Calculated properties

| Formula | Case | Theory | Remark | Result |
|---|---|---|---|---|
| H2 adsorbate on a fluorinated α-Al2O3(0001) slab, 15.3 bridging F atoms/nm² | non-dissociative adsorption, θ = 0.73 nm⁻² | r2SCAN+rVV10 | - | surface distortion energy 0.00 eV; ΔE_def of the adsorbate 0.00 eV; interaction energy of the strained adsorbate and surface in the distortion/interaction analysis -0.04 eV; nonlocal dispersion component of E_ads -0.03 eV; adsorption ΔZPE 0.03 eV; maximum harmonic frequency of the adsorbate 4415 cm-1 |
| hydroxylated w-ZnO(0001) with a bridging OH coverage of 5.6 nm⁻² | surface O atom (bonded to Zn, and to W of the adsorbate; 0.5 Å above the adsorbate-free surface's top heavy atom) beside the adsorbed product of the step O-H* + WF6 → O-WF5* + HF, coverage 0.92 × 10¹⁴ cm⁻² | r2SCAN+rVV10 | the slab has an unscreened polarization field; the product may have lower forms | bond length d(O-Zn) 1.95 angstrom; O–W(ads) bond length 1.77 angstrom |
| amorphous InGaZnO4 | Ga atom (bonded to 4 O; 3.37 Å from the defect) (the lower in coupling of 2 such) at interstitial H (charge -1; as a hydroxyl; nearest metals Ga at 2.5 Å, Ga at 2.5 Å, Zn at 2.6 Å, Zn at 3.0 Å and In at 3.3 Å) | LAK on r2SCAN geometries | such values missed their lab check; a learned potential made the glass; it may ionize in a larger cell; metals trap two of the electrons, and in HSE06 such forms are almost never as stable as charge +1; includes a lasting rearrangement of the glass | ⁷¹Ga quadrupolar coupling constant C_Q -22.0 MHz |
| AlN(0001) with 0.75 ML NH2 + 0.25 ML NH3 on the surface Al atoms | acetylacetone (enol) adsorbed, 1.00 nm² periodic slab model | HSE06-D3(BJ)//r2SCAN+rVV10 | not checked against measurements; the polar slab has an unscreened field | adsorption energy of the intact molecule, negative when bound -0.58 eV |
| Ru(0001) with Ir on 1/4 of the lattice sites of the first layer | - | r2SCAN+rVV10 | the program warned about an electronic state; the added element's arrangement is assumed | work function 5.3 eV |
| bare platinum(111) | reaction EtOH → C2H5O* + H* (by C-H scission; EtOH = ethanol), surface cell area 1.07 nm², p = 10 Pa | transition-state theory on r2SCAN+rVV10 | this method missed its lab check on sticking probabilities; assumes that the H is carried off; its electronic state is in doubt | log10 of the net rate per site in s⁻¹ at 150 °C, ignoring competing reactions 4.4; log10 of the net rate per site in s⁻¹ at 250 °C, ignoring competing reactions 3.9; log10 of the net rate per site in s⁻¹ at 350 °C, ignoring competing reactions 3.6; log10 of the net rate per site in s⁻¹ at 450 °C, ignoring competing reactions 3.3 |
| Zn-Si co-doped wurtzite AlN with 8.33% Zn and 8.33% Si on the cation sites | (0001) film, εxx = εyy = -1%, single SQS cell (Al40Zn4Si4N48), single ferroelectric domain | LDA | not checked against measurements | piezoelectric modulus e33 1.36 C/m2; piezoelectric modulus e31 -0.70 C/m2; piezoelectric modulus e15 -0.43 C/m2; e31,f -1.10 C/m2 |
| Cl-covered Si(001)-2×1 with rebonded SB steps | reaction SiH4(g) + Cl* → SiH3* + HCl(g) (exchange with a surface group; the two bonds swap partners) at a surface Si atom that is rebonded to a step, 4.73 nm² cell | HSE06-D3(BJ)//r2SCAN+rVV10 | not checked against measurements | Ea from the adsorbed state 1.82 eV; apparent activation energy (TS relative to the separated reactants) 1.50 eV; ΔE‡_rev (adsorbed products) 1.12 eV; overall energy barrier including desorption (largest rise from any state to a later one) 1.82 eV |
| gaseous MoO2(OH)2 | name: dihydroxodioxomolybdenum | binary-encounter-Bethe (BEB) theory on Hartree-Fock orbitals with an ωB97M-V threshold | not checked against measurements; Hartree-Fock's electronic state may differ from DFT's | total electron ionization cross section at 12 eV 0.0313 Å²; total electron ionization cross section at 15 eV 0.348 Å²; total electron ionization cross section at 20 eV 1.88 Å²; total electron ionization cross section at 30 eV 4.86 Å²; total electron ionization cross section at 50 eV 7.83 Å²; total electron ionization cross section at 70 eV 8.98 Å² |
| organosilicate glass (SiCOH) with CH2 as a quarter of its bridges (modelled as Si32C16O48H32) | reaction Si-O + HF → Si-F + H-O of one molecule with one Si-O bond, at one 1.62 Å bond picked for a low product, with the attacked Si bonded to 4 O, and the leaving O to 2 Si at an angle of 162° to the bond, with the molecule beside it, before it reacts | r2SCAN+rVV10 | the glass is a bond-switching model | QTAIM charge of the attacked Si center 3.28 e; leaving O Bader charge -1.64 e; Bader charge of the fluorine from the molecule -0.80 e; Bader charge of the transferred hydrogen 0.76 e |
| a free-standing (112) film of 8 cation layers cut from tetragonal (P42/nmc) ZrO2 | indexed on a 3.6 × 3.6 × 5.2 Å cell, with 1 × (3 O replaced by 2 N) on each face per 37 Å² cell | HSE06 on r2SCAN+rVV10 geometries | this method missed its lab check; it may have no barrier to the lower form; only metastable; the k-mesh can miss a band edge | IP (bulk VBM, higher-vacuum-level side) 6.73 eV; IP (bulk VBM, lower-vacuum-level side) 6.54 eV |
| the gas-phase ion-pair formation e⁻ + OsOCl3 → OsCl3⁺ + O⁻ + e⁻ | - | PBE0-D3(BJ)//ωB97X-D3(BJ) | not checked against measurements | thermodynamic threshold (T = 0 K) 12.42 eV |
| oxygen interstitial (O_i) in amorphous Ga-Zn oxide with Ga:Zn = 1:2 | at a site where it rests at charge 0 as a peroxide ion, with O bonded to Zn at 1.97 Å, Zn at 2.04 Å, Zn at 2.20 Å, and O bonded to Zn at 2.01 Å, Ga at 2.20 Å, Zn at 2.50 Å, Fermi level at the conduction band minimum, against ½O2 | HSE06 | a learned potential made the glass; not checked against measurements, and a related check on crystals missed; one site in one model | formation energy in charge state 0 0.42 eV |
| CN(ads) → C(ads) + N(ads) on Mo(321) | - | rev-vdW-DF2 | not checked against measurements | ΔrE for separately adsorbed species -0.22 eV |
| CH3NC(CH3)NCH(a) → CH3NC(CH3)N(a) + CH(a) at the Al-terminated RuAl(100) surface | - | harmonic transition-state theory on optB88-vdW//rev-vdW-DF2 | the same calculation in rev-vdW-DF2 missed its lab check on barriers | log10(kf/s⁻¹) at 200 °C 3.8; log10(kf/s⁻¹) at 300 °C 5.5; log10(kf/s⁻¹) at 400 °C 6.7 |
| silicon-rich amorphous SiN:H containing 13 at.% hydrogen (modeled as Si52N56H16) | reaction Si-N + NH3 → Si-NH2 + H-N of one molecule with one Si-N bond, at one 1.75 Å bond picked for a low transition state, with the attacked Si bonded to 3 N and 1 Si, and the leaving N to 1 H and 2 Si at angles of 109° and 123° to the bond | PBE0-D3(BJ) on r2SCAN+rVV10 geometries | the glass is a bond-switching model; the attacked bond doesn't fully break | calculated electronic gap of the cell at k = 0 in the transition state (TS) 3.98 eV; calculated Γ-point band gap of the product supercell 3.96 eV |